Computed values

At the r2SCAN on HSE06 geometries level, Os on Hf's site in monoclinic HfO2 (P21/c) (charge +2, spin 1, about C1 symmetry, nucleus: Hf with 7 O at 2.02 to 2.23 Å, 3.44 Å from the atom with the most spin) (remark: hardly checked against measurements for such a metal; the isotropic part lacks core polarization) shows a ¹⁷⁷Hf Fermi contact hyperfine interaction of 8.30 MHz and an axial part (A∥ − A_iso)/2 of the ¹⁷⁷Hf hyperfine tensor of 0.87 MHz.